{"formula": "Ag5Au6Sn", "sg": "C2/m", "xc": "GGA-PBEsol", "electronic density of states near the Fermi level (within about 0.4 eV) [states/eV per atom]": 0.288}
{"formula": "AgPd2Te4", "sg": "Fd-3m", "case": "substitutional Bi impurity at the Ag site, site fraction 1/8", "xc": "r²SCAN", "electronic density of states near the Fermi level (within about 0.4 eV) [states/eV per atom]": 0.548}
{"formula": "GeMnO5Y", "sg": "P-1", "case": "neutral Mn-on-Ge antisite, 32-atom supercell", "xc": "r²SCAN", "average displacement of first-nearest-neighbor atoms away from the defect site [angstrom]": 0.084, "maximum host-atom displacement [angstrom]": 0.385}
{"formula": "Y2ScGa9", "sg": "P4/mmm", "xc": "GGA-PBEsol", "electronic density of states near the Fermi level (within about 0.4 eV) [states/eV per atom]": 0.377}
{"formula": "PdGeS", "sg": "Pca21", "case": "As substituting for Ge, 1 in 8", "xc": "HSE", "calculated maximum bandgap in the neighbourhood of the Fermi energy [eV]": 0.335, "calculated electronic gap between occupied and empty levels [eV]": 0.000}
{"formula": "CaP4Ru6", "sg": "P-6m2", "case": "neutral P vacancy (9-fold site), 33-atom supercell", "xc": "HSE12", "electronic density of states near the Fermi level (within about 0.4 eV) [states/eV per atom]": 0.396}
{"formula": "Al5Ba3", "sg": "P63/mmc", "case": "neutral Al vacancy (10-fold site), 32-atom supercell", "xc": "MS-B86bl", "electronic density of states near the Fermi level (within about 0.4 eV) [states/eV per atom]": 0.458}
{"formula": "rhombohedral β-CCuNS", "case": "substitutional Se impurity at the N site, site fraction 1/13", "xc": "r²SCAN", "lattice parameter a [angstrom]": 3.789, "lattice parameter c [angstrom]": 16.57, "mean distance between the dopant and the closest atom [angstrom]": 1.705, "ΔV/V (per-atom volumes) [%]": 1.241}
{"formula": "ZrIn2Ga", "sg": "I4/mmm", "xc": "r²SCAN+D3(BJ)-ATM", "electronic density of states near the Fermi level (within about 0.4 eV) [states/eV per atom]": 0.293}
{"formula": "InN8Sc6Y", "sg": "C2/m", "xc": "r²SCAN", "lattice parameter a [angstrom]": 10.23, "lattice constant b [angstrom]": 4.589, "lattice parameter c [angstrom]": 9.116}
{"formula": "AlZn3", "sg": "R-3m", "case": "(11-20) face, 5.6 Å thick", "xc": "GGA-PBEsol", "work function Φ [eV]": 4.27}
{"formula": "Ti3Pd2Al2", "sg": "R-3m", "xc": "r²SCAN", "electronic density of states near the Fermi level (within about 0.4 eV) [states/eV per atom]": 0.520, "spin polarization around the Fermi energy [%]": 25.05, "maximum site-projected spin moment [Bohr magnetons]": 1.291}
{"formula": "MgSc4PtCu2", "sg": "R-3m", "case": "(10-10) surface, 4.0 Å film", "xc": "r²SCAN", "surface energy per unit area [J m-2]": 1.41}
{"formula": "L-FMg2N", "case": "(110) face, 8.9 Å thick", "xc": "HSE", "conduction band minimum below the vacuum level [eV]": 2.73}
{"formula": "Al5As6In", "sg": "P1", "case": "neutral O at an interstitial site, 36-atom supercell, elemental reference states", "xc": "r²SCAN+D3(BJ)", "remark": "doubtful: it includes the strain energy of another functional's geometry", "E_f [eV]": -1.72}
{"formula": "C2GaTa4Zn", "sg": "P-6m2", "case": "substitutional Cd impurity at the Ga site, site fraction 1/4", "xc": "HSE", "substitution energy E_sub [eV]": 0.90}